Simulation summary

At the r²SCAN+rVV10 level, SiTeS (P21/c, #14) (at 600 K) shows a median vg (heat carriers, highest-κ direction) of 1.5 km s⁻¹ and a median heat-carrier lifetime in the most thermally conductive direction of 5.6 ps.

At the r2SCAN level, GdPS (Pnma, #62) (at 600 K) shows a median speed of the phonons responsible for heat conduction along the hardest heat-flow direction of 1.9 km s⁻¹ and a median τ of heat-carrying phonons along the direction of lowest κ of 11 ps.

At the r2SCAN level, SrCu3O4 (Cmmm) (at 600 K) shows a median speed of the phonons responsible for heat conduction along the hardest heat-flow direction of 1.9 km s⁻¹ and a median τ of heat-carrying phonons along the direction of lowest κ of 4.1 ps.

According to r2SCAN, PdSeO4 (palladium selenate) (C2/c, #15) (at 600 K) has a median speed of the phonons responsible for heat conduction along the hardest heat-flow direction of 1.3 km s⁻¹ and a median τ of heat-carrying phonons along the direction of lowest κ of 2.9 ps.

At the r2SCAN level, BaPdO2 (Cmcm, #63) (at 300 K) shows a median vg (heat carriers, highest-κ direction) of 2.6 km s⁻¹ and a median heat-carrier lifetime in the most thermally conductive direction of 3.9 ps.

According to r2SCAN, SrY2O4 (strontium yttrium oxide) (Pnma, #62) (at 600 K) has a median vg (heat carriers, highest-κ direction) of 2.2 km s⁻¹ and a median heat-carrier lifetime in the most thermally conductive direction of 1.3 ps.

At the r²SCAN+rVV10 level, AlCrS3 (Cmc21, #36) (at 600 K) shows a median vg (heat carriers, highest-κ direction) of 2.8 km s⁻¹ and a median heat-carrier lifetime in the most thermally conductive direction of 11 ps.

At the r²SCAN+rVV10 level, GeAsP (C2) (at 600 K) shows a median vg (heat carriers, highest-κ direction) of 2.5 km s⁻¹ and a median heat-carrier lifetime in the most thermally conductive direction of 38 ps.

According to r²SCAN+rVV10, CrSb2S6 (C2/m, #12) (at 300 K) has a median speed of the phonons responsible for heat conduction along the hardest heat-flow direction of 1.6 km s⁻¹ and a median τ of heat-carrying phonons along the direction of lowest κ of 71 ps.

At the r2SCAN level, PbO2 (lead dioxide) (C2/m, #12) (at 300 K) shows a median speed of the phonons responsible for heat conduction along the hardest heat-flow direction of 1.2 km s⁻¹ and a median τ of heat-carrying phonons along the direction of lowest κ of 20 ps.

According to r²SCAN+rVV10, ordered AuTe0.5S0.5 (Cm, #8) (at 600 K) has a median vg (heat carriers, highest-κ direction) of 1.3 km s⁻¹ and a median heat-carrier lifetime in the most thermally conductive direction of 8.6 ps.

At the r2SCAN level, RbZn4As3 (P4/mmm) (at 300 K) shows a median speed of the phonons responsible for heat conduction along the hardest heat-flow direction of 1.1 km s⁻¹ and a median τ of heat-carrying phonons along the direction of lowest κ of 13 ps.

According to r2SCAN, BaAl4O7 (Pmn21, #31) (at 300 K) has a median speed of the phonons responsible for heat conduction along the hardest heat-flow direction of 1.3 km s⁻¹ and a median τ of heat-carrying phonons along the direction of lowest κ of 1.7 ps.

At the r²SCAN+rVV10 level, Tl2CdGeTe4 (I-42m, #121) (at 300 K) shows a median speed of the phonons responsible for heat conduction along the hardest heat-flow direction of 0.75 km s⁻¹ and a median τ of heat-carrying phonons along the direction of lowest κ of 6.8 ps.

At the r²SCAN+rVV10 level, β-tellurium dioxide (Pbca, #61) (at 300 K) shows a median vg (heat carriers, highest-κ direction) of 1.9 km s⁻¹ and a median heat-carrier lifetime in the most thermally conductive direction of 12 ps.

According to r²SCAN+rVV10, CrSiSe3 (R-3, #148) (at 300 K) has a median speed of the phonons responsible for heat conduction along the hardest heat-flow direction of 1.4 km s⁻¹ and a median τ of heat-carrying phonons along the direction of lowest κ of 71 ps.

According to r²SCAN+U, MnGeTeO6 (P-31c) (at 600 K) has a median vg (heat carriers, highest-κ direction) of 2.9 km s⁻¹ and a median heat-carrier lifetime in the most thermally conductive direction of 4.4 ps.

According to r²SCAN+rVV10, BiAuO3 (Pnma, #62) (at 600 K) has a median vg (heat carriers, highest-κ direction) of 1.7 km s⁻¹ and a median heat-carrier lifetime in the most thermally conductive direction of 6.3 ps.

According to r2SCAN, CuZnF4 (C2/c, #15) (at 300 K) has a median speed of the phonons responsible for heat conduction along the hardest heat-flow direction of 1.4 km s⁻¹ and a median τ of heat-carrying phonons along the direction of lowest κ of 4.5 ps.

According to r²SCAN+rVV10, K2NaAlAs2 (Ibam) (at 300 K) has a median vg (heat carriers, highest-κ direction) of 1.7 km s⁻¹ and a median heat-carrier lifetime in the most thermally conductive direction of 6.6 ps.

According to r2SCAN, BaCu(TeO3)2 (C2/c, #15) (at 600 K) has a median speed of the phonons responsible for heat conduction along the hardest heat-flow direction of 1.2 km s⁻¹ and a median τ of heat-carrying phonons along the direction of lowest κ of 4.4 ps.

At the r2SCAN level, YScO2Se (P21/m, #11) (at 600 K) shows a median vg (heat carriers, highest-κ direction) of 2.1 km s⁻¹ and a median heat-carrier lifetime in the most thermally conductive direction of 2.6 ps.

According to r²SCAN+rVV10, MgAsS3 (C2/m, #12) (at 600 K) has a median vg (heat carriers, highest-κ direction) of 2.6 km s⁻¹ and a median heat-carrier lifetime in the most thermally conductive direction of 7.4 ps.

According to r2SCAN, La4N2S3 (Pnnm) (at 300 K) has a median speed of the phonons responsible for heat conduction along the hardest heat-flow direction of 1.4 km s⁻¹ and a median τ of heat-carrying phonons along the direction of lowest κ of 11 ps.